{"compound": "wurtzite GaN", "space_group": "P63mc", "system": "Be on Ga's site next to Mg on Ga's site, charge -1, spin 1/2, about C1 symmetry, nucleus: N with 1 Be at 1.83 Å, 2 Ga at 1.96 to 1.97 Å and 1 Mg at 2.21 Å, with the most spin", "method": "HSE06 hybrid DFT", "isotropic hyperfine parameter A_iso of ¹⁴N [MHz]": 22.2, "¹⁴N anisotropic hyperfine constant b (A∥ = a + 2b) [MHz]": 32.3, "CQ(¹⁴N) [MHz]": 4.38, "electric field gradient asymmetry parameter": 0.27, "Voronoi atomic spin population ρ [electrons]": 0.693, "local s-channel spin population (PAW-sphere projection) [electrons]": 0.017}
{"compound": "O_i near the Al2O3/GaAs(001) interface with Ga termination", "system": "8.1 Å into the GaAs from interface 2, the lower cation-terminated (001) face of GaAs against Al2O3, bonded to 1 As + 1 Ga at charge 0, bonded to 4 Ga at charge -2", "method": "HISS", "remark": "one site in one model; shallow levels aren't counted", "equilibrium charge state with EF = E_VBM of GaAs [e]": 0.00, "stable defect charge state at EF = EC of GaAs [e]": -2}
{"compound": "cubic Y2O3", "system": "substitutional Ge impurity at the Y site (Ge_Y), Y site, CN = 6 (O), d_avg = 2.28 Å, M = 1 μB (q = 0), 0 μB (q = -1)", "method": "DD-r2SCAN", "remark": "one charge is never the lowest (negative U); such values missed their lab check", "vertical photoluminescence energy for electron capture at charge 0 [eV]": 1.19, "vertical photoionization energy for electron emission from charge state -1 [eV]": 4.43}
{"compound": "amorphous phase of In-Ga-Zn-O with 1:3:6 cation stoichiometry", "system": "O atom (bonded to 2 In and 2 Zn; 2.77 Å from the defect) at an O vacancy holding one H (charge -1; as H on metal; the missing O was bonded to 3 In and 1 Zn; nearest metals In at 2.1 Å, Zn at 2.3 Å, In at 2.4 Å, In at 2.4 Å and In at 3.1 Å)", "method": "r2SCAN meta-GGA", "remark": "not checked against measurements; a learned potential made the glass; it may ionize in a larger cell; metals trap two of the electrons, and in HSE06 such forms are almost never as stable as charge +1; without the cell's charged background, about 0.2 eV higher per unit of positive charge; with the core hole its sign may differ", "O 1s XPS binding energy shift (initial-state approximation) referenced to the mean of all O sites in the defect-free film [eV]": -0.37, "initial-state O 1s core-level binding energy shift relative to the same atom in the defect-free structure [eV]": -0.10}
{"compound": "hydroxylated α-Al2O3(0001), with 15.3 bridging OH per nm²", "system": "band of the Hf-O stretch of O bonded to two Al and Hf (mixed with the Al-O stretch of O bonded to two Al and Hf; one mode per cell) at the reacting site after the step O-H* + HfBr4 → O-HfBr3* + HBr, 1.4 nm² cell", "method": "DFT (PBEsol)", "remark": "such values missed their lab check in r2SCAN+rVV10; the product may have lower forms", "harmonic vibrational wavenumber ν̃ [1/cm]": 739}
{"compound": "isolated Co atom on Rh(111) precovered with 1/4 monolayer of C", "method": "transition-state theory on PBEsol", "remark": "not checked against measurements; the search for paths was incomplete; a lower route may have been missed; the added element's arrangement is assumed", "per-path rate constant for hopping in the lowest-barrier direction at 25 °C [s⁻¹]": 2.1e-18, "per-path rate constant for hopping in the lowest-barrier direction at 100 °C [s⁻¹]": 2.9e-12, "per-path rate constant for hopping in the lowest-barrier direction at 250 °C [s⁻¹]": 2.9e-05, "per-path rate constant for hopping in the lowest-barrier direction at 400 °C [s⁻¹]": 0.22}
{"compound": "Co(tmeda)Cl adsorbed on Co/Si-terminated CoSi2(110)", "system": "tmeda: tetramethylethylenediamine", "method": "rev-vdW-DF2", "remark": "some starts fell apart, so it may be short-lived", "Co–Cl bond length in the adsorbate [Å]": 2.31}
{"compound": "hexagonal SiC", "space_group": "P6_3mc", "system": "interstitial B at the core of the basal 90° Shockley partial dislocation with C core atoms, 4H polytype, Burgers vector 1/3⟨1-100⟩, line along ⟨11-20⟩, glide plane (0001), core structure: glide set, with the single-period reconstruction, one defect per 12.3 Å of line", "method": "r2SCAN meta-GGA", "remark": "this method missed its lab check in Si; the clean core has a lower form, which was corrected for", "Eb to the dislocation (Eb > 0 attractive), EF − E_VBM = 0.51 eV [eV]": 4.18, "Eb to the dislocation (Eb > 0 attractive), EF − E_VBM = 2.07 eV [eV]": 6.83}
{"compound": "Pca2_1 ZrO2 (011) slab in vacuum (8 cation layers)", "system": "polarization along c, per 38 Å² cell: 4 H2O on each side, 1 H⁺ removed from the positive side and added to the negative side", "method": "one-shot HSE06 on r2SCAN+rVV10 orbitals and geometries", "remark": "not checked against measurements", "E_rel w.r.t. monoclinic P21/c bulk and H2O(g) at 0 K [meV per cation]": -16.6}
{"compound": "gas-phase abstraction W((CH3)3CN)2(N(CH3)2)2 + CH3 → W((CH3)3CN)2(CH3NCH2)(N(CH3)2) + CH4", "method": "r2SCAN-D4//ωB97X-D3(BJ)", "remark": "the same calculation in ωB97M-V missed its lab check on transition metals' reaction enthalpies", "ΔH_rxn at 298 K [kJ mol⁻¹]": -64.8}
{"compound": "amorphous In-Ga-Zn oxide (In:Ga:Zn = 2:3:1)", "system": "O atom (neighbours Ga at 1.86 Å (which has 3 O), Ga at 1.90 Å (4 O), In at 2.48 Å (5 O); 3.23 Å from the defect) at an O vacancy holding one H (charge 0; as H on metal; the missing O was bonded to 1 In, 2 Ga and 1 Zn; nearest metals Ga at 1.9 Å, Zn at 2.1 Å, Ga at 2.5 Å, In at 2.7 Å and Ga at 3.3 Å)", "method": "r2SCAN meta-GGA", "remark": "not checked against measurements; a learned potential made the glass; it may ionize in a larger cell; this form is never the stable one in HSE06", "¹⁷O isotropic hyperfine coupling constant [MHz]": -102, "principal ¹⁷O HFCC (smallest in magnitude) [MHz]": -89.0, "oxygen-17 principal hyperfine parameter A of intermediate magnitude [MHz]": -90.0, "principal ¹⁷O hyperfine coupling constant of largest magnitude [MHz]": -128}
{"compound": "amorphous-phase InGaZnO4", "system": "Zn atom (neighbours O at 1.89, 2.04, 2.07, 2.11 and 2.37 Å; nearest metal Zn at 2.93 Å; 2.5 Å from the defect) at interstitial H (charge +1; as a hydroxyl; nearest metals In at 2.5 Å, Zn at 2.5 Å, Zn at 2.5 Å, Ga at 2.8 Å and Zn at 3.1 Å)", "method": "r2SCAN ΔSCF", "remark": "not checked against measurements; a learned potential made the glass; without the cell's charged background, about 0.2 eV higher per unit of positive charge", "core-electron binding energy shift ΔCEBE of Zn 2p from the Zn mean in the defect-free film [eV]": 0.21}
{"compound": "thermal ALD of Al3Ti on Al-terminated Al3Ti(110) from Ti(CH3)Cl3, then AlH(CH3)2", "system": "doses: 10 Pa for 2 s then 100 Pa for 10 s, with 5 s purges", "method": "a mean-field microkinetic model on r2SCAN+rVV10//rev-vdW-DF2 (worse than guessing on published processes)", "remark": "this model missed its lab check; growth from the precursor alone may be false; the model has no sink for the precursor's carbon, so any that stays limits growth; saturation is unsure, as dense layers rebuild the surface; growth, off the film's composition, with solid TiC favoured; the co-reactant alone keeps depositing its own metal; the cycles swing, perhaps falsely, and their mean is taken", "net Al deposition per ALD cycle at 100 °C [atoms/nm²]": 0.56, "net Ti deposition per ALD cycle at 100 °C [atoms/nm²]": 0.50}
{"compound": "wurtzite-phase ZnO in which selenium occupies 8.33% of the anion positions", "system": "homogeneous ferroelectric switching via the layered hexagonal (h-BN-like) state, Zn48O44Se4 supercell, zero external stress", "method": "r2SCAN+rVV10", "V/N_cation at the transition state [Å³]": 24.11, "c/a at the transition state": 1.352, "calculated bandgap (at the transition state) [eV]": 1.3}
{"compound": "PH3 on clean GaP(110)", "system": "coverage 0.80 × 10¹⁴ cm⁻², molecular state", "method": "r2SCAN+rVV10", "remark": "this method missed its lab check", "E_slab+ads − E_slab − E_ads,free [eV]": -0.88}
{"compound": "hydrogen-terminated Si(001) 2×1 surface", "system": "band of the twist of BH2 bonded to Ge and Si (mixed with the Ge-B stretch of BH2 bonded to Ge and Si; one mode per cell) at the reacting site after the step BH3(g) + H* → BH2* + H2(g) (at a surface Ge atom next to Si), A_cell = 2.4 nm²", "method": "r2SCAN+rVV10", "remark": "not checked against measurements; the product may have lower forms", "IR intensity per cell with the field normal to the surface [km/mol]": 0.0}
{"compound": "AlN with dual cation substitution by Mg (25%) and Ge (25%) in the layered-hexagonal (h-BN-type) phase, layers held planar", "system": "fully relaxed, single Al24Mg12Ge12N48 SQS", "method": "r2SCAN+rVV10", "mean atomic charge of Al from Bader analysis [e]": 2.52, "mean atomic charge of Mg from Bader analysis [e]": 1.71, "mean atomic charge of Ge from Bader analysis [e]": 2.11, "mean atomic charge of N from Bader analysis [e]": -2.21}
{"compound": "diffusion of the interstitial O along the coincidence interface of NiAl(110) with O-terminated α-quartz SiO2(0001)", "system": "15:8 surface unit cells, twist angle 30°, in-plane strain in SiO2 of 2.9% and 0.8%", "method": "r2SCAN meta-GGA", "remark": "this method missed its lab check; an idealized interface; some host atoms leave their sites in the lowest form", "E_segr vs the same defect in bulk NiAl (<0 = bound) [eV]": -3.38}
{"compound": "bixbyite In2O3", "space_group": "Ia-3", "system": "substitutional Mo impurity at the In site paired with a substitutional Al impurity at the In site (Mo_In–Al_In), charge +2, spin 1/2, on the In site with 6 O at a mean 2.18 Å and the In site with 6 O at a mean 2.19 Å, about C1 symmetry, nucleus: In with 6 O at 2.11 to 2.28 Å, 3.38 Å from the atom with the most spin", "method": "HSE06 hybrid DFT", "remark": "the isotropic part lacks core polarization", "principal ¹¹⁵In hyperfine coupling constant of smallest magnitude [MHz]": 210, "intermediate-magnitude principal value of the ¹¹⁵In hyperfine tensor [MHz]": 210, "largest-magnitude principal component of the indium-115 hyperfine interaction [MHz]": 226}
{"compound": "monoclinic HfO2", "space_group": "P21/c", "system": "La on Hf's site next to interstitial H, charge 0, C1 symmetry, local vibrational mode: the 2nd highest of 2, a bend or wag of H across its bond to O", "method": "HSE06 at r2SCAN's lattice", "ω_harm [1/cm]": 1001}
{"compound": "the reaction SiI3N(CH3)2* → N(CH3)2* + SiI3* on Si-terminated Mo5Si3(110)", "method": "r2SCAN+rVV10//rev-vdW-DF2", "remark": "the same calculation in rev-vdW-DF2 missed its lab check; the path may rise further; only an estimate, as no saddle converged", "activation energy from the adsorbed reactant [eV]": 0.03, "transition-state energy referenced to the vapour-phase reactant [eV]": -1.02}
{"compound": "hexagonal TaN", "space_group": "P-62m", "system": "S at a vacancy trap on the N sublattice, S coordination: 5 Ta + 2 N", "method": "r2SCAN meta-GGA", "remark": "not checked against measurements; the small cell strains the interstitial, raising its energy", "binding energy Eb between the vacancy and the S interstitial (zero-point vibrations omitted, positive if binding is favourable) [eV]": 4.00, "interstitial S–vacancy binding energy including zero-point energy (positive = attractive) [eV]": 4.00}
{"compound": "β-Ga2O3", "space_group": "C2/m", "system": "Rh on Ga's site, on the Ga site with 6 O neighbours at a mean 2.00 Å, net spin 1 μB at charge +1 and 0 μB at charge 0", "method": "DD-r2SCAN", "remark": "the host also self-traps holes; such values missed their lab check", "spectral width of the emission at T = 0 K (h⁺ capture, initial q = 0) [eV]": 0.52}
{"compound": "amorphous In-Zn oxide (In:Zn = 1:5)", "system": "O atom (bonded to 4 Zn; 3.55 Å from the defect) at an O vacancy (charge 0; the missing O was bonded to 2 In and 2 Zn; nearest metals In at 1.7 Å, Zn at 1.9 Å, Zn at 2.1 Å, In at 2.9 Å and Zn at 3.2 Å)", "method": "r2SCAN meta-GGA", "remark": "not checked against measurements; a learned potential made the glass; it may ionize in a larger cell; with the core hole its sign may differ", "O 1s XPS binding energy shift (initial-state approximation) referenced to the mean of all O sites in the defect-free film [eV]": 0.19, "initial-state O 1s core-level binding energy shift relative to the same atom in the defect-free structure [eV]": 0.11}
{"compound": "elementary step AlH(CH3)2* → Al(CH3)2* + H* on IrAl(110) (Al/Ir termination, CH3 precoverage 7.8 nm⁻²)", "system": "lateral cell area: 1.02 nm²", "method": "optB88-vdW//rev-vdW-DF2", "remark": "the same calculation in rev-vdW-DF2 missed its lab check on clean surfaces' barriers; the surface itself rearranges; the layer rearranges into a higher form than its reference, and a lower one may exist; any barrier to entering the layer is left out", "transition-state energy referenced to the vapour-phase reactant [eV]": 0.47}
{"compound": "the reaction SiH2I2* → SiH2I* + I* on Si-terminated tetragonal MoSi2(112) precovered with 5.6 I per nm²", "system": "1.24 nm² cell", "method": "rev-vdW-DF2", "remark": "this method missed its lab check on clean surfaces' barriers; the barrier may be far too high, as the path may not begin at the reactant's lowest pose; the surface itself rearranges; the layer rearranges into a higher form than its reference, and a lower one may exist; the search may have missed a lower arrangement of the layer; it binds differently on the clean surface", "ΔETS relative to the clean surface (gas-phase reference for both) [eV]": 1.22}
{"compound": "polar Pca2₁ Hf0.5Zr0.5O2 containing Tb on 6.25% of cation sites together with compensating O-site vacancies on 1.56% of O sites", "system": "unstressed, one Hf15Zr15Tb2O63 SQS, uniform polarization inversion, polar → tetragonal → reversed polar", "method": "DFT-LDA", "remark": "the same calculation in r2SCAN+rVV10 missed its lab check; real films switch at far lower fields", "homogeneous-switching coercive field from the path's steepest slope, forward [MV/cm]": 9.6, "ideal coercive field from the steepest point of the switching energy profile, backward [MV/cm]": 7.5}
{"compound": "individual Zr atom on the (100) surface of Al", "method": "transition-state theory on r2SCAN+rVV10", "remark": "this method missed its lab check on barriers; the prefactor is assumed, and may be tenfold off", "rate constant kex(25 °C) per path for exchange with a surface atom [s⁻¹]": 1.6e+07, "rate constant kex(100 °C) per path for exchange with a surface atom [s⁻¹]": 1.9e+08, "rate constant kex(250 °C) per path for exchange with a surface atom [s⁻¹]": 3.1e+09, "rate constant kex(400 °C) per path for exchange with a surface atom [s⁻¹]": 1.5e+10}
{"compound": "GaSb(110) surface without adsorbates", "system": "reaction PH3(g) → PH2* + H* (dissociative adsorption; PH2 goes to the Ga atom and H to the Sb atom) at two bonded surface atoms (bare Ga and bare Sb), lateral cell area of 1.58 nm²", "method": "rev-vdW-DF2//r2SCAN+rVV10", "remark": "r2SCAN+rVV10 missed its lab check on barriers", "transition-state energy relative to the adsorbed state [eV]": 1.32, "ETS relative to separated reactants [eV]": 0.69, "energy barrier of the reverse step [eV]": 0.64}
{"compound": "conversion of adsorbed HCOOH to adsorbed HCOO plus adsorbed hydrogen on Ru(10-15) covered beforehand by 1.2 DMPD per nm²", "system": "1.69 nm² cell, dmpd: 2,4-dimethylpentadienyl", "method": "r2SCAN+rVV10//rev-vdW-DF2", "remark": "the same calculation in rev-vdW-DF2 missed its lab check on clean surfaces' barriers; the clean surface's cell may differ in width", "ΔETS relative to the clean surface (gas-phase reference for both) [eV]": -0.04}
{"compound": "rutile SnO2(110) hydroxylated to 4.7 terminal OH and 4.7 bridging OH per nm²", "system": "C atom (in C2H6Al; bonded to 3 H and Al; one of 2 alike) of the adsorbed product of the step O-H* + AlMe3 → O-AlMe2* + CH4, surface coverage 0.78 nm⁻²", "method": "r2SCAN+rVV10", "remark": "the product may have lower forms", "shortest C–H bond [Å]": 1.09, "length of the longest carbon–hydrogen bond [Å]": 1.10, "bond length d(C-Al) [Å]": 1.96, "height along the surface normal, measured from the adsorbate-free slab's topmost heavy atom [Å]": 1.9}
{"compound": "non-crystalline In-Ga oxide of metal composition In:Ga = 3:1", "system": "In atom (neighbours O at 2.04, 2.07, 2.09, 2.26 and 2.29 Å; nearest metal Ga at 3.09 Å; 2.31 Å from the defect) at an O vacancy (charge +2; the missing O was bonded to 2 In and 2 Ga; nearest metals Ga at 2.3 Å, In at 2.3 Å, Ga at 2.4 Å, In at 2.6 Å and Ga at 3.4 Å)", "method": "r2SCAN meta-GGA", "remark": "such values missed their lab check, which had only other elements; a learned potential made the glass; includes a lasting rearrangement of the glass", "C_Q (e²qQ/h) of ¹¹⁵In [MHz]": -288, "quadrupolar asymmetry parameter ηQ": 0.54}